BrClGd in P6₃mc, No. 186 by r²SCAN+rVV10 => formation energy per atom -2.19 eV per atom
AsGaO₆Ti in P321, No. 150 by r²SCAN+rVV10 => density 5.51 g/cc, energy above the convex hull of competing phases -15 meV/atom, atomization energy per atom 5.40 eV per atom
LaMgN₂Ni in Pmmn, No. 59 by r2SCAN (remark: the magnetic order is undecided) => maximum local magnetic moment 0.74 μB, magnetization 0.15 T, Fermi-level spin polarization magnitude 99 %, energy advantage of parallel spin alignment over the best alternative arrangement 1 meV per magnetic atom
SrVO3F in P-62c by r2SCAN => formation energy per atom -3.17 eV per atom